[r²SCAN] quartz (SiO2) [P3221, trigonal], defect pair of a C-for-O substitution and a C-for-O substitution, charge 0: mean Bader charge on 2 O atoms at 3.1 Å from the defect centre = -1.62 e, O Bader charge (one atom, 3.3 Å from the defect center) = -1.62 e, mean Bader charge on 2 O atoms at 3.7 Å from the defect centre = -1.62 e, O Bader charge (one atom, 4.0 Å from the defect center) = -1.62 e, O Bader charge (one atom, 4.3 Å from the defect center) = -1.61 e, Si Bader charge (one atom, 4.7 Å from the defect center) = 3.23 e
[r2SCAN on r2SCAN+rVV10 geometries] amorphous Al2O3 with 7.2 OH per nm², O atom (bonded to C and Hf, and to Al of the surface; O-C 1.42 Å, O-Hf 2.23 Å, O-surface Al 1.78 Å) of intact adsorbed Hf(OMe)4, coverage 0.90 per nm² (remark: one small patch, and a learned potential made the glass; the surface is metastable, as it has a lower form; partly dissociated, with a bond stretched by over 18%; a bond of the surface opens): Bader effective charge of oxygen in the ground state = -1.36 e, final-state Bader charge of O, including the core-hole charge = -0.78 e, adsorbate's uptake of Bader electrons in response to core ionisation (overstates the charge transfer) = 0.14
[r2SCAN on r2SCAN+rVV10 geometries] bare monoclinic HfO2(-111), surface O atom (bonded to 2 Hf, and to Ti of the adsorbate; 0.1 Å above the adsorbate-free surface's top heavy atom) beside intact adsorbed TiCl4, coverage 0.76 per nm²: Bader effective charge of oxygen in the ground state = -1.14 e, final-state Bader charge of O, including the core-hole charge = -0.73 e